Calculated properties

double perovskite Na2LiAlH6 was studied in PBEsol, where its density equals 1.48 g/cm³. Experiment gives it a density of 1.405 g/cm³.
Within PBE, CsCoBr3 in P6_3/mmc, hexagonal is found to have a density of 4.37 g/cm³, an energy above competing phases of 24 meV/atom and a cohesive energy of 2.92 eV/atom.